{"compound": "TaPtCu4", "space_group": "F-43m", "system": "Ni substituting for Cu, 6.25% Ni", "method": "DFT-HSE06", "remark": "doubtful: the average over energy may be far from the value at the Fermi level itself, and can even change the other way", "density of states within about 0.4 eV of the Fermi level [states/eV per atom]": 0.340}
{"compound": "Nb3B4", "space_group": "C2/m, no. 12", "system": "indium at the niobium position (7-fold site), sublattice concentration 1/15", "method": "DFT-PBEsol", "density of states within about 0.4 eV of the Fermi level [states/eV per atom]": 0.272}
{"compound": "Y2Sc3", "space_group": "I4/mmm", "system": "Hf substituting for Sc (next to 8 Sc and 4 Y), 1 in 15", "method": "DFT-r2SCAN", "remark": "doubtful: it relaxed to a cell whose proportions differ from the given one's by over 8%", "density of states within about 0.4 eV of the Fermi level [states/eV per atom]": 1.753}
{"compound": "ScHfRuCo", "space_group": "F-43m, no. 216", "system": "rhodium at the cobalt position, sublattice concentration 1/8", "method": "DFT-r2SCAN", "remark": "doubtful: the cells may be in different spin or electronic states, so their differences needn't come from the stated change", "density of states within about 0.4 eV of the Fermi level [states/eV per atom]": 0.362, "net spin moment of the cell [μB]": 3.112}
{"compound": "Sr2Pd4Zn3Al", "space_group": "P-4m2, no. 115", "system": "thallium at the aluminum position, sublattice concentration 1/4", "method": "optB88-vdW", "density of states within about 0.4 eV of the Fermi level [states/eV per atom]": 0.419}
{"compound": "Mg4IrRhSn2", "space_group": "P-6m2, no. 187", "system": "neutral rhodium antisite on the magnesium site (next to 1 Ir, 4 Mg, 3 Rh and 3 Sn), 32-site supercell", "method": "r2SCAN+SOC", "density of states within about 0.4 eV of the Fermi level [states/eV per atom]": 0.411}
{"compound": "NbPtSi", "space_group": "Pnma, no. 62", "system": "zinc at the platinum position, sublattice concentration 1/8", "method": "DFT-r2SCAN", "density of states within about 0.4 eV of the Fermi level [states/eV per atom]": 0.461}
{"compound": "Au4Ga3Sn3", "space_group": "P3m1, no. 156", "system": "cadmium at the gallium position (site 1 of 3), 16.7% Cd substitution", "method": "r2SCAN+SOC", "density of states within about 0.4 eV of the Fermi level [states/eV per atom]": 0.329}
{"compound": "Y6Rh5Ga", "space_group": "C2/m, no. 12", "system": "neutral yttrium vacancy (next to 2 Ga, 6 Rh and 6 Y), 24-site supercell", "method": "r2SCAN+D3(BJ)", "density of states within about 0.4 eV of the Fermi level [states/eV per atom]": 0.581}
{"compound": "ZrAuCu", "space_group": "P-6m2, no. 187", "system": "palladium at the gold position, 6.25% Pd substitution", "method": "r2SCAN+rVV10", "density of states within about 0.4 eV of the Fermi level [states/eV per atom]": 0.603}
{"compound": "LaAg2Al2", "space_group": "I4/mmm, no. 139", "method": "DFT-HSE06", "density of states within about 0.4 eV of the Fermi level [states/eV per atom]": 0.495}
{"compound": "NbW2S3Se3", "space_group": "P3m1, no. 156", "method": "DFT (LDA)", "density of states within about 0.4 eV of the Fermi level [states/eV per atom]": 0.263}